compound & space group & case & method & remark & result & measured \\
\hline
C$_{14}$H$_{10}$N$_4$O$_4$ & P-1, #2 & P = 1 GPa & DD-r2SCANH & - & calculated band gap 6.19 eV & - \\
HfZr$_2$Pt$_2$NiAl$_3$ & Cm, #8 & - & SevenNet-l3i5 (machine-learned potential) & - & formation energy -0.93 eV/atom & - \\
MgTi2O4 & Cmcm & -1.5% biaxial strain in the (001) plane & r2SCAN meta-GGA & - & lattice constant a 2.835 Å; lattice constant b 9.438 Å; lattice constant c 10.02 Å; density 4.558 g/cm³; mean distance to the nearest neighbour 2.017 Å; shortest distance from Mg to its first shell of neighbours 2.044 Å & unstrained MgTi2O4 (spinel, Fd-3m): density 4.05 g/cm³ (pycnometry) \\
K$_2$SI$_3$Br$_3$ & Fmm2, #42 & - & HSE06 hybrid DFT & doubtful & hole mass (harmonic mean over directions) 0.827 m_e & - \\
ZnGa2S2TeSe & P1 & - & HSE06 hybrid DFT & - & volume 24.4 Å³/atom & - \\
MnCo$_2$B$_4$ & Immm, #71 & - & PBEsol+DMFT & - & largest lasting moment of a d shell in the paramagnet 1.225 μB; largest instantaneous moment of a d shell 2.186 μB; mass enhancement of the quasiparticles 2.880 & - \\
La3YLu2O9 & P3m1 & - & DFT (PBEsol) & doubtful & hole mass (harmonic mean over directions) 3.395 m_e & - \\
Sn2Ge2Si3 & R3m & -0.8% biaxial strain in the (0001) plane & GFN1-xTB (tight binding) & - & energy relative to the unstrained cell 1.151 meV/atom; mean in-plane stress, positive in tension -0.921 GPa & - \\
ordered Ir$_3$Sn$_{0.5}$Ge$_{0.5}$ & P4$_2$/mcm, #132 & - & SevenNet-l3i5 (machine-learned potential) & doubtful: it relaxed to a cell whose proportions differ from the given one's by over 8% & highest zone-centre vibration of the computed cell 230.5 cm⁻¹; energy relative to the I-42m order 6.804 meV/atom & - \\
Mg$_2$Pb$_3$Se$_4$Te & Imm2, #44 & - & r2SCAN meta-GGA & - & mean electron effective mass 0.59 m_e & - \\
ScHf$_4$Fe$_5$ & P4/mmm, #123 & - & DFT (PBEsol) & - & density of states within about 0.2 eV of the Fermi level 0.364 states/eV per atom & - \\
ordered Mg$_{0.625}$Zn$_{0.375}$ & Cmmm, #65 & constrained to the Mg$_5$Au$_3$ lattice & r2SCAN meta-GGA & - & density of states within about 0.2 eV of the Fermi level 0.318 states/eV per atom & - \\